With r2SCAN-D4/SMD//B3LYP-D4, we obtain for the aqueous cleavage of the Si-H bond of Si(OSiH3)3-H (a cluster model of silicon's native oxide) by F⁻ with NH4⁺ (microsolvated by 3 additional H2O, c(preassociated etchant) = 1 mol/L, associative path) (remark: this method missed its lab check; B3LYP-D4 and ωB97M-V disagree, so the saddle may be misplaced) a ΔG‡(25 °C, largest rise from reactants or any earlier minimum) of 62.7 kJ mol⁻¹ and a lg(k/s⁻¹) per bond from Eyring theory at 25 °C and c(preassociated etchant) = 1 mol/L of 1.8.
Calculations on the aqueous cleavage of the Si-H bond of Si(SiH3)F2-H (a cluster model of silicon) by F⁻ (3 further explicit waters, etchant at 1 mol/L, associative path) with r2SCAN-D4/SMD//B3LYP-D4 (remark: this method missed its lab check) yield a ΔG‡(25 °C, largest rise from reactants or any earlier minimum, incl. off-path) of 86.7 kJ mol⁻¹ and a common logarithm of the transition-state theory (TST) rate per bond per second in 1 molar etchant at 25 °C of -2.4.
Calculations on the aqueous Si(NH2)3-N(CH3)SiH3 + HF reaction (Si–N cleavage, SiCN cluster model) (microsolvated by 3 extra waters, 1 mol/L etchant, associative route, not the most favorable path found) with LC-ωPBE-D3(BJ)/SMD//B3LYP-D4 (remark: this method missed its lab check; ωB97M-V's Si-N barriers are far below those from measured etch rates) yield a ΔG‡(25 °C, largest rise from reactants or any earlier minimum) of 56.5 kJ mol⁻¹.
With PBE0-D3(BJ)/SMD//B3LYP-D4, we obtain for the aqueous oxidation of the Si-Si bond of Si(OH)3-SiH3 (a cluster model of silicon) by H2O2 (2 further explicit waters, etchant at 1 mol/L, multistep oxidation) (remark: this method missed its lab check) a ΔG‡(25 °C, largest rise from reactants or any earlier minimum) of 78.2 kJ mol⁻¹ and a common logarithm of the transition-state theory (TST) rate per bond per second in 1 molar etchant at 25 °C of -0.9.
With ωB97M-V/C-PCM//B3LYP-D4, we obtain for aqueous Ge–Ge hydrolysis of the germanium model cluster GeF3–GeH3 (model with 3 extra explicit waters, reacting associatively in pure water) (remark: this method missed its lab check; ωB97M-V's barriers for Ge and SiGe are far above those from measured etch rates) a ΔG‡(25 °C, largest rise from reactants or any earlier minimum) of 195.4 kJ mol⁻¹ and a log10(k_Eyring/s⁻¹) per bond at 25 °C in pure water of -21.4.
Calculations on the aqueous cleavage of the Si-Si bond of SiH(OH)-SiH2 in the ring SiH(OH)(SiH2)3 (a cluster model of amorphous silicon) by F⁻ (3 additional explicit water molecules, 1 M etchant, associative mechanism) with LC-ωPBE-D3(BJ)/SMD//B3LYP-D4 (remark: this method missed its lab check) yield a ΔG‡(25 °C, largest rise from reactants or any earlier minimum) of 44.0 kJ mol⁻¹ and a common logarithm of the transition-state theory (TST) rate per bond per second in 1 molar etchant at 25 °C of 5.1.
Calculations on the aqueous cleavage of the Si-O bond of Si(OSiH3)2(OH)-OSiH3 (a cluster model of SiO2) by water (helped by F⁻) (3 further explicit waters, etchant at 1 mol/L, associative path) with ωB97M-V/C-PCM//B3LYP-D4 (remark: this method missed its lab check) yield a ΔG‡(25 °C, largest rise from reactants or any earlier minimum) of 63.0 kJ mol⁻¹ and a common logarithm of the transition-state theory (TST) rate per bond per second in 1 molar etchant at 25 °C of 1.8.
Calculations on HF2⁻ attack on a Ge(SiH3)(OH)2-SiH3 cluster representing SiGe with Ge–Si bond rupture in aqueous medium (3 additional explicit water molecules, 1 M etchant, associative mechanism) with PBE0-D3(BJ)/SMD//B3LYP-D4 (remark: this method missed its lab check; ωB97M-V's barriers for Ge and SiGe are far above those from measured etch rates) yield a ΔG‡(25 °C, largest rise from reactants or any earlier minimum) of 130.4 kJ mol⁻¹ and a common logarithm of the transition-state theory (TST) rate per bond per second in 1 molar etchant at 25 °C of -10.1.
With PBE0-D3(BJ)/SMD//B3LYP-D4, we obtain for the aqueous cleavage of the Si-F bond of Si(SiH3)3-F (a cluster model of silicon after a halogen's etch) by acid hydrolysis with H3O⁺ (1 further explicit water, etchant at 1 mol/L, direct path with no adduct) (remark: this method missed its lab check; rough, as its top isn't a saddle; with so few waters the separated reactants lie too high, so the etchant seems too reactive) a ΔG‡(25 °C, largest rise from reactants or any earlier minimum) of 106.7 kJ mol⁻¹ and a common logarithm of the transition-state theory (TST) rate per bond per second in 1 molar etchant at 25 °C of -5.9.
Calculations on the aqueous cleavage of the Si-O bond of Si(CH3)-O at a corner of the cage Si4O6, whose other corners bear H (a cluster model of a low-k organosilicate) by OH⁻ (3 further explicit waters, etchant at 1 mol/L, an alternative to the lowest path found, direct path with no adduct) with r2SCAN-D4/SMD//B3LYP-D4 (remark: this method missed its lab check) yield a ΔG‡(25 °C, largest rise from reactants or any earlier minimum) of 67.6 kJ mol⁻¹.
With r2SCAN-D4/SMD//B3LYP-D4, we obtain for NH3-mediated Si–O bond hydrolysis in Si(OH)F2–OSiH3 (SiO2 cluster model) in water (3 additional explicit water molecules, 1 M etchant, associative mechanism) (remark: this method missed its lab check) a ΔG‡(25 °C, largest rise from reactants or any earlier minimum) of 52.2 kJ mol⁻¹ and a common logarithm of the transition-state theory (TST) rate per bond per second in 1 molar etchant at 25 °C of 3.6.
Calculations on the aqueous cleavage of the Sn-O bond of Sn(OH)3-OGa(OH)2(H2O) (a cluster model of an oxide of In, Ga, Zn or Sn, such as IGZO or ITO) by H3PO4 (3 additional explicit H₂O, etchant at 1 mol L⁻¹, path starting with binding of the new group at the metal center) with r2SCAN-D4/SMD//B3LYP-D4 (remark: this method missed its lab check; rough, as its top isn't a saddle; the metal has fewer neighbors than in many solids, so may react far more easily than its film; the metal may hold too few waters; ωB97M-V's barriers on metals are below measured ones; forms with a further bridge, which can be much lower, were left out) yield a ΔG‡(25 °C, largest rise from reactants or any earlier minimum) of 56.9 kJ mol⁻¹ and a common logarithm of the transition-state theory (TST) rate per bond per second in 1 molar etchant at 25 °C of 2.8.